Computed values

- wurtzite-type GaN(0001) layer contacted on both sides by grounded RuAl(110) electrodes, 8 cation planes thick, CsCl-type RuAl strained to fit the film, abrupt single-domain model, at the interface that the polarization points away from: r2SCAN+rVV10 (remark: not checked against measurements; the electrode is strained by up to 7.6%) vertical distance between the outermost film cations and the electrode's surface plane 2.75 Å, buckling of the first electrode layer 0.39 Å, area-normalized Bader charge of the adjacent half-electrode 3.74 e/nm², average Bader charge per N atom in the film's outermost N layer -1.53 e, maximum height of the film's N atoms above its outermost cation plane 0.85 Å
- a shorted capacitor of wurtzite Ga0.67Sc0.33N (0001) between Pt(111) electrodes, 8 cation planes thick, ordered alloy with zigzag chains of the rarer cation, fcc Pt strained to fit the film, abrupt single-domain model, at the interface that the polarization points toward: r2SCAN+rVV10 (remark: not checked against measurements) vertical distance between the outermost film cations and the electrode's surface plane 2.40 Å, buckling of the first electrode layer 0.10 Å, area-normalized Bader charge of the adjacent half-electrode -3.73 e/nm², average Bader charge per N atom in the film's outermost N layer -1.63 e, maximum height of the film's N atoms above its outermost cation plane -0.58 Å
- wurtzite-phase Ga₀.₆₇Sc₀.₃₃N (0001) layer between two grounded N-terminated TaN (111) contacts, film thickness 8 cation layers, ordered zigzag chains of the minor cation, B1-TaN constrained to the film's in-plane lattice, abrupt junctions, one domain, polarization away from the junction considered: r2SCAN+rVV10 (remark: not checked against measurements; the electrode is strained by up to 6.5%; an electrode reconstructed) vertical distance between the outermost film cations and the electrode's surface plane 2.93 Å, buckling of the first electrode layer 0.22 Å, area-normalized Bader charge of the adjacent half-electrode 1.56 e/nm², average Bader charge per N atom in the film's outermost N layer -1.64 e, maximum height of the film's N atoms above its outermost cation plane 0.73 Å
- short-circuited Pd(001)/KNbO₃(001)/Pd(001) capacitor with a tetragonal P4mm film, 16 cation planes thick, ending in NbO2 below and KO above, fcc Pd strained to fit the film, abrupt single-domain model, polarized toward the top interface, reached by spontaneous reversal from the opposite polarity, at the interface that the polarization points away from: r2SCAN+rVV10 (remark: not checked against measurements) vertical distance between the outermost film cations and the electrode's surface plane 2.29 Å, buckling of the first electrode layer 0.00 Å, area-normalized Bader charge of the adjacent half-electrode -0.01 e/nm², average Bader charge per O atom in the film's outermost O layer -1.17 e, maximum height of the film's O atoms above its outermost cation plane 0.09 Å
- orthorhombic (Pca2_1) Hf₀.₅Zr₀.₅O₂(001) ferroelectric capacitor with W(110) electrodes at zero bias, 8 cation planes thick, ordered alloy, bcc W strained to fit the film, abrupt single-domain model, polarization counted from cubic fluorite, with W in place of all the outermost cations and 1 O added for each outermost cation at its top interface, polarized toward the top interface, at the interface that the polarization points away from: r2SCAN+rVV10 (remark: not checked against measurements) vertical distance between the outermost film cations and the electrode's surface plane 2.79 Å, buckling of the first electrode layer 0.23 Å, area-normalized Bader charge of the adjacent half-electrode 3.21 e/nm², average Bader charge per O atom in the film's outermost O layer -1.26 e, maximum height of the film's O atoms above its outermost cation plane 1.47 Å
- wurtzite-phase AlN (0001) layer between two grounded Ta-terminated TaC (111) contacts, 8 cation planes thick, rock-salt TaC strained to fit the film, abrupt single-domain model, at the interface that the polarization points away from: r2SCAN+rVV10 (remark: not checked against measurements) vertical distance between the outermost film cations and the electrode's surface plane 2.68 Å, buckling of the first electrode layer 0.00 Å, area-normalized Bader charge of the adjacent half-electrode 4.34 e/nm², average Bader charge per N atom in the film's outermost N layer -2.24 e, maximum height of the film's N atoms above its outermost cation plane 0.55 Å
- a shorted capacitor of wurtzite AlN (0001) between Si-ended CoSi2(111) electrodes, 8 cation planes thick, fluorite-type CoSi2 strained to fit the film, abrupt single-domain model, at the interface that the polarization points toward: r2SCAN+rVV10 (remark: not checked against measurements; an electrode reconstructed) vertical distance between the outermost film cations and the electrode's surface plane 2.22 Å, buckling of the first electrode layer 0.08 Å, area-normalized Bader charge of the adjacent half-electrode -5.31 e/nm², average Bader charge per N atom in the film's outermost N layer -2.39 e, maximum height of the film's N atoms above its outermost cation plane -0.57 Å
- a shorted capacitor of wurtzite Al0.67Sc0.33N (0001) between Pt(111) electrodes, 8 cation planes thick, ordered alloy with zigzag chains of the rarer cation, fcc Pt strained to fit the film, single domain, with 1 N added for each outermost cation at its top interface, polarized toward the top interface, at the interface that the polarization points away from: r2SCAN+rVV10 (remark: not checked against measurements) vertical distance between the outermost film cations and the electrode's surface plane 2.57 Å, buckling of the first electrode layer 0.41 Å, area-normalized Bader charge of the adjacent half-electrode 0.52 e/nm², average Bader charge per N atom in the film's outermost N layer -1.82 e, maximum height of the film's N atoms above its outermost cation plane 0.50 Å
- a shorted capacitor of tetragonal (P4mm) PbTiO3 (001) between RuO2-ended SrRuO3(001) electrodes, 25 cation planes thick, ending in PbO, cubic perovskite SrRuO3 strained to fit the film, abrupt single-domain model, at the interface that the polarization points away from: r2SCAN+rVV10 (remark: not checked against measurements) vertical distance between the outermost film cations and the electrode's surface plane 2.36 Å, buckling of the first electrode layer 0.12 Å, area-normalized Bader charge of the adjacent half-electrode 0.30 e/nm², average Bader charge per O atom in the film's outermost O layer -1.07 e, maximum height of the film's O atoms above its outermost cation plane 0.36 Å
- short-circuited capacitor of tetragonal P4mm BaTiO₃(001) with TiC(001) electrodes, 17 cation planes thick, ending in TiO2, rock-salt TiC strained to fit the film, abrupt single-domain model, at the interface that the polarization points away from: r2SCAN+rVV10 (remark: not checked against measurements; the electrode is strained by up to 8.2%) vertical distance between the outermost film cations and the electrode's surface plane 2.24 Å, buckling of the first electrode layer 0.20 Å, area-normalized Bader charge of the adjacent half-electrode 1.81 e/nm², average Bader charge per O atom in the film's outermost O layer -1.27 e, maximum height of the film's O atoms above its outermost cation plane 0.12 Å
- polar Pca2_1 Hf₀.₅Zr₀.₅O₂(001) slab between the Ti faces of two TiB₂(0001) electrodes shorted together, 8 cation planes thick, ordered alloy, AlB2-type TiB2 strained to fit the film, abrupt single-domain model, polarization counted from cubic fluorite, at the interface that the polarization points away from: r2SCAN+rVV10 (remark: not checked against measurements) vertical distance between the outermost film cations and the electrode's surface plane 2.80 Å, buckling of the first electrode layer 0.11 Å, area-normalized Bader charge of the adjacent half-electrode 5.93 e/nm², average Bader charge per O atom in the film's outermost O layer -1.40 e, maximum height of the film's O atoms above its outermost cation plane 1.61 Å
- shorted MIM capacitor with a wurtzite AlN(0001) dielectric and Al(111) electrodes, 8 cation planes thick, fcc Al strained to fit the film, abrupt single-domain model, at the interface that the polarization points toward: r2SCAN+rVV10 (remark: not checked against measurements; an electrode reconstructed) vertical distance between the outermost film cations and the electrode's surface plane 2.59 Å, buckling of the first electrode layer 0.16 Å, area-normalized Bader charge of the adjacent half-electrode -3.34 e/nm², average Bader charge per N atom in the film's outermost N layer -2.41 e, maximum height of the film's N atoms above its outermost cation plane -0.59 Å
- polar o-phase (Pca21) HfO₂(001) with RuAl(110) top and bottom contacts shorted together, 8 cation planes thick, CsCl-type RuAl strained to fit the film, abrupt single-domain model, polarization counted from cubic fluorite, at the interface that the polarization points away from: r2SCAN+rVV10 (remark: not checked against measurements) vertical distance between the outermost film cations and the electrode's surface plane 2.75 Å, buckling of the first electrode layer 0.40 Å, area-normalized Bader charge of the adjacent half-electrode 4.39 e/nm², average Bader charge per O atom in the film's outermost O layer -1.40 e, maximum height of the film's O atoms above its outermost cation plane 1.74 Å
- a shorted capacitor of polar (Pca21) ZrO2 (001) between Ti(0001) electrodes, 8 cation planes thick, hcp Ti strained to fit the film, abrupt single-domain model, polarization counted from cubic fluorite, at the interface that the polarization points away from: r2SCAN+rVV10 (remark: not checked against measurements; the film became distorted at an interface) vertical distance between the outermost film cations and the electrode's surface plane 2.75 Å, buckling of the first electrode layer 0.31 Å, area-normalized Bader charge of the adjacent half-electrode 5.84 e/nm², average Bader charge per O atom in the film's outermost O layer -1.40 e, maximum height of the film's O atoms above its outermost cation plane 1.70 Å
- shorted MIM capacitor with a wurtzite AlN(0001) dielectric and Au(111) electrodes, 8 cation planes thick, fcc Au strained to fit the film, abrupt single-domain model, at the interface that the polarization points toward: r2SCAN+rVV10 (remark: not checked against measurements; the electrode is strained by up to 6.6%) vertical distance between the outermost film cations and the electrode's surface plane 2.23 Å, buckling of the first electrode layer 0.00 Å, area-normalized Bader charge of the adjacent half-electrode -6.05 e/nm², average Bader charge per N atom in the film's outermost N layer -2.38 e, maximum height of the film's N atoms above its outermost cation plane -0.62 Å
- wurtzite-type Al₀.₆₇Sc₀.₃₃N(0001) layer contacted on both sides by grounded TiN(001) electrodes, film thickness 8 cation layers, ordered zigzag chains of the minor cation, B1-TiN constrained to the film's in-plane lattice, abrupt junctions, one domain, polarization away from the junction considered: r2SCAN+rVV10 (remark: not checked against measurements; the electrode is strained by up to 5.6%) vertical distance between the outermost film cations and the electrode's surface plane 2.73 Å, buckling of the first electrode layer 0.36 Å, area-normalized Bader charge of the adjacent half-electrode 2.85 e/nm², average Bader charge per N atom in the film's outermost N layer -2.06 e, maximum height of the film's N atoms above its outermost cation plane 0.58 Å
- a shorted capacitor of polar (Pca21) ZrO2 (111) between Si-ended CoSi2(111) electrodes, 6 cation planes thick, fluorite-type CoSi2 strained to fit the film, abrupt single-domain model, polarization counted from cubic fluorite, at the interface that the polarization points away from: r2SCAN+rVV10 (remark: not checked against measurements) vertical distance between the outermost film cations and the electrode's surface plane 2.61 Å, buckling of the first electrode layer 0.39 Å, area-normalized Bader charge of the adjacent half-electrode 2.95 e/nm², average Bader charge per O atom in the film's outermost O layer -1.40 e, maximum height of the film's O atoms above its outermost cation plane 1.19 Å
- short-circuited Pt(001)/BaTiO₃(001)/Pt(001) capacitor with a tetragonal P4mm film, 17 cation planes thick, ending in TiO2, at -1% biaxial strain, fcc Pt strained to fit the film, abrupt single-domain model, at the interface that the polarization points toward: r2SCAN+rVV10 (remark: not checked against measurements) vertical distance between the outermost film cations and the electrode's surface plane 2.01 Å, buckling of the first electrode layer 0.00 Å, area-normalized Bader charge of the adjacent half-electrode -0.49 e/nm², average Bader charge per O atom in the film's outermost O layer -1.16 e, maximum height of the film's O atoms above its outermost cation plane -0.15 Å
- short-circuited capacitor of tetragonal P4mm BaTiO₃(001) with Ru-terminated RuAl(001) electrodes, 16 cation planes thick, ending in TiO2 below and BaO above, CsCl-type RuAl strained to fit the film, abrupt single-domain model, polarized toward the top interface, at the interface that the polarization points away from: r2SCAN+rVV10 (remark: not checked against measurements; the electrode is strained by up to 5.9%) vertical distance between the outermost film cations and the electrode's surface plane 2.10 Å, buckling of the first electrode layer 0.00 Å, area-normalized Bader charge of the adjacent half-electrode 1.60 e/nm², average Bader charge per O atom in the film's outermost O layer -1.19 e, maximum height of the film's O atoms above its outermost cation plane 0.04 Å
- short-circuited Al(001)/BaTiO₃(001)/Al(001) capacitor with a tetragonal P4mm film, 17 cation planes thick, ending in BaO, fcc Al strained to fit the film, abrupt single-domain model, at the interface that the polarization points away from: r2SCAN+rVV10 (remark: not checked against measurements; an electrode reconstructed) vertical distance between the outermost film cations and the electrode's surface plane 2.81 Å, buckling of the first electrode layer 1.01 Å, area-normalized Bader charge of the adjacent half-electrode 3.34 e/nm², average Bader charge per O atom in the film's outermost O layer -1.58 e, maximum height of the film's O atoms above its outermost cation plane 0.52 Å
- a shorted capacitor of polar (Pca21) Hf0.5Zr0.5O2 (001) between VO2-ended SrVO3(001) electrodes, 8 cation planes thick, ordered alloy, cubic perovskite SrVO3 strained to fit the film, abrupt single-domain model, polarization counted from cubic fluorite, at the interface that the polarization points toward: r2SCAN+rVV10 (remark: not checked against measurements; the electrode is strained by up to 6.8%; an electrode reconstructed) vertical distance between the outermost film cations and the electrode's surface plane 1.92 Å, buckling of the first electrode layer 0.62 Å, area-normalized Bader charge of the adjacent half-electrode -2.99 e/nm², average Bader charge per O atom in the film's outermost O layer -1.28 e, maximum height of the film's O atoms above its outermost cation plane 0.14 Å
- orthorhombic (Pca2_1) Hf₀.₅Zr₀.₅O₂(001) ferroelectric capacitor with Mo(110) electrodes at zero bias, 6 cation planes thick, ordered alloy, bcc Mo strained to fit the film, abrupt single-domain model, polarization counted from cubic fluorite, at the interface that the polarization points toward: r2SCAN+rVV10 (remark: not checked against measurements; the film reconstructed here) vertical distance between the outermost film cations and the electrode's surface plane 2.57 Å, buckling of the first electrode layer 0.30 Å, area-normalized Bader charge of the adjacent half-electrode 0.38 e/nm², average Bader charge per O atom in the film's outermost O layer -1.26 e, maximum height of the film's O atoms above its outermost cation plane 1.09 Å
- a shorted capacitor of tetragonal (P4mm) PbTiO3 (001) between Pt(001) electrodes, 9 cation planes thick, ending in PbO, fcc Pt strained to fit the film, abrupt single-domain model, at the interface that the polarization points away from: r2SCAN+rVV10 (remark: not checked against measurements) vertical distance between the outermost film cations and the electrode's surface plane 2.59 Å, buckling of the first electrode layer 0.30 Å, area-normalized Bader charge of the adjacent half-electrode 0.82 e/nm², average Bader charge per O atom in the film's outermost O layer -1.06 e, maximum height of the film's O atoms above its outermost cation plane 0.45 Å
- LaNiO₃/t-BaTiO₃ (P4mm)/LaNiO₃ (001) junction with NiO₂-terminated electrodes at zero bias (short circuit), 17 cation planes thick, ending in BaO, cubic perovskite LaNiO3 strained to fit the film, abrupt single-domain model, at the interface that the polarization points away from: r2SCAN+rVV10 (remark: not checked against measurements) vertical distance between the outermost film cations and the electrode's surface plane 2.02 Å, buckling of the first electrode layer 0.22 Å, area-normalized Bader charge of the adjacent half-electrode -1.23 e/nm², average Bader charge per O atom in the film's outermost O layer -1.17 e, maximum height of the film's O atoms above its outermost cation plane 0.04 Å
- a shorted capacitor of wurtzite GaN (0001) between Ir(111) electrodes, 8 cation planes thick, fcc Ir strained to fit the film, abrupt single-domain model, at the interface that the polarization points toward: r2SCAN+rVV10 (remark: not checked against measurements; the film reconstructed here) vertical distance between the outermost film cations and the electrode's surface plane 2.38 Å, buckling of the first electrode layer 0.06 Å, area-normalized Bader charge of the adjacent half-electrode -2.84 e/nm², average Bader charge per N atom in the film's outermost N layer -1.55 e, maximum height of the film's N atoms above its outermost cation plane -0.70 Å
- shorted capacitor of wurtzite Al0.67Sc0.33N (0001) on Ti-ended TiN(111) and under Al(111), 8 cation planes thick, ordered alloy with zigzag chains of the rarer cation, rock-salt TiN and fcc Al strained to fit the film, abrupt single-domain model, polarized toward the top interface, at the interface that the polarization points toward: r2SCAN+rVV10 (remark: not checked against measurements; the bottom electrode is strained by up to 5.6%) vertical distance between the outermost film cations and the electrode's surface plane 2.68 Å, buckling of the first electrode layer 0.02 Å, area-normalized Bader charge of the adjacent half-electrode -3.05 e/nm², average Bader charge per N atom in the film's outermost N layer -2.24 e, maximum height of the film's N atoms above its outermost cation plane -0.54 Å
- short-circuited capacitor of tetragonal P4mm PbTiO₃(001) with VN(001) electrodes, 17 cation planes thick, ending in PbO, rock-salt VN strained to fit the film, abrupt single-domain model, at the interface that the polarization points toward: r2SCAN+rVV10 (remark: not checked against measurements; the electrode is strained by up to 5.3%) vertical distance between the outermost film cations and the electrode's surface plane 2.72 Å, buckling of the first electrode layer 0.36 Å, area-normalized Bader charge of the adjacent half-electrode 1.25 e/nm², average Bader charge per O atom in the film's outermost O layer -1.18 e, maximum height of the film's O atoms above its outermost cation plane -0.34 Å
- SrNbO₃/t-PbTiO₃ (P4mm)/SrNbO₃ (001) junction with SrO-terminated electrodes at zero bias (short circuit), 17 cation planes thick, ending in TiO2, cubic perovskite SrNbO3 strained to fit the film, abrupt single-domain model, at the interface that the polarization points toward: r2SCAN+rVV10 (remark: not checked against measurements) vertical distance between the outermost film cations and the electrode's surface plane 1.93 Å, buckling of the first electrode layer 0.16 Å, area-normalized Bader charge of the adjacent half-electrode 2.17 e/nm², average Bader charge per O atom in the film's outermost O layer -1.31 e, maximum height of the film's O atoms above its outermost cation plane 0.04 Å
- short-circuited capacitor of tetragonal P4mm PbTiO₃(001) with Co-terminated CoAl(001) electrodes, 17 cation planes thick, ending in PbO, CsCl-type CoAl strained to fit the film, abrupt single-domain model, at the interface that the polarization points toward: r2SCAN+rVV10 (remark: not checked against measurements) vertical distance between the outermost film cations and the electrode's surface plane 2.20 Å, buckling of the first electrode layer 0.33 Å, area-normalized Bader charge of the adjacent half-electrode -0.21 e/nm², average Bader charge per O atom in the film's outermost O layer -1.19 e, maximum height of the film's O atoms above its outermost cation plane -0.08 Å
- short-circuited capacitor of tetragonal P4mm BaTiO₃(001) with Ir-terminated IrAl(001) electrodes, 17 cation planes thick, ending in BaO, CsCl-type IrAl strained to fit the film, abrupt single-domain model, at the interface that the polarization points away from: r2SCAN+rVV10 (remark: not checked against measurements; the electrode is strained by up to 6.2%) vertical distance between the outermost film cations and the electrode's surface plane 2.69 Å, buckling of the first electrode layer 0.23 Å, area-normalized Bader charge of the adjacent half-electrode 0.80 e/nm², average Bader charge per O atom in the film's outermost O layer -1.18 e, maximum height of the film's O atoms above its outermost cation plane 0.52 Å
- short-circuited ZrB₂/wz-AlN/ZrB₂ heterostructure (Zr-terminated electrodes, all layers (0001)-oriented), 8 cation planes thick, AlB2-type ZrB2 strained to fit the film, abrupt single-domain model, at the interface that the polarization points toward: r2SCAN+rVV10 (remark: not checked against measurements) vertical distance between the outermost film cations and the electrode's surface plane 2.47 Å, buckling of the first electrode layer 0.00 Å, area-normalized Bader charge of the adjacent half-electrode 4.11 e/nm², average Bader charge per N atom in the film's outermost N layer -2.42 e, maximum height of the film's N atoms above its outermost cation plane -0.64 Å
- a shorted capacitor of polar (Pca21) ZrO2 (111) between N-ended WN(0001) electrodes, 6 cation planes thick, NiAs-type WN strained to fit the film, abrupt single-domain model, polarization counted from cubic fluorite, at the interface that the polarization points away from: r2SCAN+rVV10 (remark: not checked against measurements; an electrode reconstructed) vertical distance between the outermost film cations and the electrode's surface plane 2.62 Å, buckling of the first electrode layer 0.12 Å, area-normalized Bader charge of the adjacent half-electrode -1.73 e/nm², average Bader charge per O atom in the film's outermost O layer -1.12 e, maximum height of the film's O atoms above its outermost cation plane 1.26 Å